DFT results

formula, space group, method, largest local moment [Bohr magnetons], μ_0M [T], absolute DOS spin polarization at E_F [%], E(lowest non-FM order) − E(FM) [meV per magnetic atom]
ScCo₅Si₂, "P4/mmm, No. 123", DFT-PBEsol, 1.23, 0.00, 0.00, -22